r2SCAN meta-GGA predicts that a neutral Ga vacancy (next to 4 Sb) in In3Ga2P2Sb3 (space group Cm) (30-atom cell) has an average displacement of first-nearest-neighbor atoms away from the defect site of -0.320 Å and a maximum change in position of a host atom of 0.435 Å. HSE06 hybrid DFT gives neutral V_S in Zn₆S₂Se₃Te (space group No. 115) (24-atom supercell) an average displacement of first-nearest-neighbor atoms away from the defect site of 0.017 Å and a maximum change in position of a host atom of 0.690 Å. r2SCAN meta-GGA predicts that neutral V_H (site 2 of 2) in K₄H₃F (space group No. 139) (32-atom supercell) has an average displacement of first-nearest-neighbor atoms away from the defect site of 0.067 Å and a maximum change in position of a host atom of 0.074 Å. GGA-PBEsol gives neutral V_Pd in Pd₂Se₃ (space group No. 167) (30-atom supercell) an average displacement of first-nearest-neighbor atoms away from the defect site of -0.132 Å and a maximum change in position of a host atom of 0.302 Å. r2SCAN meta-GGA gives a neutral Ga vacancy (site 3 of 3) in Ga3AlP3As (space group Pmm2) (32-atom cell) an average displacement of first-nearest-neighbor atoms away from the defect site of -0.071 Å and a maximum change in position of a host atom of 0.210 Å. r2SCAN meta-GGA gives a neutral Se vacancy (next to 3 Cd and 1 Zn) in CdZnSe2 (space group Pmn21) (32-atom cell) an average displacement of first-nearest-neighbor atoms away from the defect site of -0.320 Å and a maximum change in position of a host atom of 0.684 Å. GGA-PBEsol predicts that a neutral Fe vacancy (next to 1 Co and 11 Ni) in Fe4CoNi11 (space group C2/m) (48-atom cell) has an average displacement of first-nearest-neighbor atoms away from the defect site of -0.019 Å and a maximum change in position of a host atom of 0.028 Å. r2SCAN meta-GGA gives a neutral Al-on-Cu antisite in CrCuAl (space group P4/nmm) (24-atom cell) an average displacement of first-nearest-neighbor atoms away from the defect site of 0.023 Å and a maximum change in position of a host atom of 0.079 Å. GGA-PBEsol predicts that neutral Hg_Te in HgCd₂SeTe₂ (space group No. 5) (24-atom supercell) has an average displacement of first-nearest-neighbor atoms away from the defect site of 0.083 Å and a maximum change in position of a host atom of 0.501 Å. r2SCAN meta-GGA gives neutral V_Ag in Ag₂Y₃Si₄ (space group No. 12) (27-atom supercell) an average displacement of first-nearest-neighbor atoms away from the defect site of -0.119 Å and a maximum change in position of a host atom of 0.134 Å. HSE06 hybrid DFT gives neutral V_Au in Au₂MgO₄ (space group No. 15) (28-atom supercell) an average displacement of first-nearest-neighbor atoms away from the defect site of 0.182 Å and a maximum change in position of a host atom of 0.527 Å. r2SCAN meta-GGA gives neutral V_Pd in Zn₂CuPd (space group No. 123) (32-atom supercell) an average displacement of first-nearest-neighbor atoms away from the defect site of -0.040 Å and a maximum change in position of a host atom of 0.060 Å. r2SCAN meta-GGA gives a neutral La vacancy (5-fold site) in La3NPBi (space group P21/m) (24-atom cell) an average displacement of first-nearest-neighbor atoms away from the defect site of 0.037 Å and a maximum change in position of a host atom of 0.222 Å. r2SCAN meta-GGA gives neutral V_Sn (site 3 of 5) in ordered Sn₀.₃₁₂₅Ge₀.₃₁₂₅Si₀.₃₇₅ (space group No. 1) (32-atom supercell) an average displacement of first-nearest-neighbor atoms away from the defect site of -0.428 Å and a maximum change in position of a host atom of 0.656 Å. r2SCAN meta-GGA predicts that neutral V_Mo in Mo₂W₃Nb (space group No. 123) (24-atom supercell) has an average displacement of first-nearest-neighbor atoms away from the defect site of -0.029 Å and a maximum change in position of a host atom of 0.044 Å. r2SCAN meta-GGA gives a neutral Cd-on-Hg antisite (site 1 of 2) in CdHg2Zn3Se6 (space group Pmm2) (24-atom cell) an average displacement of first-nearest-neighbor atoms away from the defect site of -0.020 Å and a maximum change in position of a host atom of 0.023 Å. r2SCAN meta-GGA gives neutral Sr_Ba (site 2 of 2) in ordered Ba₀.₈Sr₀.₂Te (space group No. 166) (30-atom supercell) an average displacement of first-nearest-neighbor atoms away from the defect site of -0.082 Å and a maximum change in position of a host atom of 0.085 Å. r²SCAN+rVV10 predicts that neutral V_Ta (site 2 of 2) in WTa₂Se₂Te₄ (space group No. 156) (36-atom supercell) has an average displacement of first-nearest-neighbor atoms away from the defect site of 0.029 Å and a maximum change in position of a host atom of 0.142 Å. r2SCAN meta-GGA predicts that neutral V_S in La₈AsSe₄S₃ (space group No. 166) (32-atom supercell) has an average displacement of first-nearest-neighbor atoms away from the defect site of 0.064 Å and a maximum change in position of a host atom of 0.074 Å. r2SCAN meta-GGA predicts that neutral V_Ru (site 1 of 2) in Al₇AgPt₅Ru₂ (space group No. 8) (45-atom supercell) has an average displacement of first-nearest-neighbor atoms away from the defect site of -0.029 Å and a maximum change in position of a host atom of 0.459 Å. r2SCAN meta-GGA predicts that a neutral Zn vacancy in ZnN6 (space group P1) (28-atom cell) has an average displacement of first-nearest-neighbor atoms away from the defect site of 0.231 Å and a maximum change in position of a host atom of 0.814 Å. r2SCAN meta-GGA gives a neutral Au vacancy (10-fold site) in MgAu5Bi (space group P4/mmm) (28-atom cell) an average displacement of first-nearest-neighbor atoms away from the defect site of -0.068 Å and a maximum change in position of a host atom of 0.176 Å. r2SCAN meta-GGA gives neutral V_O (site 2 of 4) in ordered CuIn₀.₇₅Ga₀.₂₅O₂ (space group No. 10) (32-atom supercell) (remark: doubtful: the result may have an error that comes from the set-up or the analysis) an average displacement of first-nearest-neighbor atoms away from the defect site of -0.264 Å. r2SCAN meta-GGA predicts that neutral V_Al (site 3 of 3) in ordered Al₀.₇₅Ga₀.₂₅N (space group No. 156) (32-atom supercell) has an average displacement of first-nearest-neighbor atoms away from the defect site of 0.221 Å and a maximum change in position of a host atom of 0.269 Å.